* reaction AlH3(N(CH3)3)* → AlH3* + N(CH3)3* on Mo(110) precovered with 10.7 F per nm², simulation cell of 1.12 nm² in the surface plane: harmonic transition-state theory on optB88-vdW//rev-vdW-DF2 (remark: the same calculation in rev-vdW-DF2 missed its lab check on clean surfaces' barriers; the layer has a lower arrangement that the search missed; the barrier may be too high, as the path starts above the reactants' lowest state; the layer rearranges into a higher form than its reference, and a lower one may exist; only an estimate, as no saddle converged; may be too fast, as any rise to the separated fragments isn't counted) log10(s_r) at 300 °C, with s_r the reactive sticking coefficient without blocking by the layer 0.0